First-principles data

r2SCAN+U+rVV10 predicts that NiTeF2 [R-3m, rhombohedral] has a d ln μ/d ln V of the magnetic moment μ of 0.00 and a bulk modulus (K) of 20.9 GPa.
r2SCAN+rVV10 predicts that Y8PTe3Se3 [R-3m, rhombohedral] has a ρλ along the worst axis of 80.6 ×10⁻¹⁶ Ω m².
r2SCAN+rVV10 predicts that B2P2N2Br4Cl6 [Cmce, orthorhombic] has an electric field gradient (EFG) Vzz at nitrogen nuclei of -5.44 ×10²¹ V/m², an EFG asymmetry parameter η at the N site of 0.90, an absolute value of eQV_zz/h at the nitrogen nucleus of 2.69 MHz, a highest N NQR frequency of 2.62 MHz, an electric field gradient (EFG) Vzz at bromine nuclei of 44.4 ×10²¹ V/m² and an EFG asymmetry parameter η at the Br site of 0.07.
r2SCAN+U gives CoAlF6 [P-1, triclinic] a me* (19° from a*) of 22 m_e.